First-principles data

When monoclinic YSc<sub>2</sub>AlN<sub>4</sub>(010) (Cm, No. 8) (6.3 Å slab) is calculated with PBEsol, the electron affinity is 2.12 eV. When rhombohedral ScGaN<sub>2</sub>(10-10) (R-3m, No. 166) (5.4 Å slab) is calculated with PBEsol (remark: doubtful: the cells may differ in a second way, such as a distortion that only some of them made, so their differences needn't come from the stated change), the electron affinity is 2.80 eV. When an ultrathin sheet of SnSSe is calculated with PBEsol (remark: doubtful), the electron affinity is 5.26 eV. When trigonal In<sub>2</sub>AsSb(11-20) (P3m1, No. 156) (4.5 Å slab) is calculated with PBE, the electron affinity is 3.56 eV. We ran rVV10 on an ultrathin sheet of rhombohedral chromium(III) chloride (R-3, No. 148) (number of layers: 2) and found that its electron affinity is 5.03 eV. When orthorhombic TiWO<sub>5</sub>(100) (Pmn2<sub>1</sub>, No. 31) (3.8 Å slab) is calculated with WC, the electron affinity is 4.30 eV. We ran rVV10 on an ultrathin sheet of monoclinic ZnWO<sub>4</sub> (zinc tungstate) (C2/c, No. 15) (number of layers: 2) and found that its electron affinity is 4.49 eV. When β-silicon carbide(110) (d<sub>slab</sub> = 7.7 Å, hydrogen termination) is calculated with PBEsol, the electron affinity is 3.18 eV.